DFT-r2SCAN gives the bound H–vacancy pair, with the vacancy on the O site, in iridium oxide (P4_2/mnm) (hydrogen with 3 Ir and 1 O in its coordination shell) a shortest hydrogen-iridium distance of 1.91 Å, a shortest hydrogen-oxygen distance of 2.46 Å and an off-center displacement of H from the vacancy at the nearest ideal O site of 0.00 Å.